Computed values

With r2SCAN+rVV10, we obtain for a Bi(Se) center in rhombohedral indium monoselenide (at the 3a Wyckoff position with 3 In nearest neighbours, average distance 2.65 Å) a d_min(Bi–In), q = 0 of 2.84 Å, a bismuth displacement from the lattice site in the 0 charge state of 0.44 Å, a d_min(Bi–In), q = -1 of 2.84 Å and a bismuth displacement from the lattice site in the -1 charge state of 0.50 Å.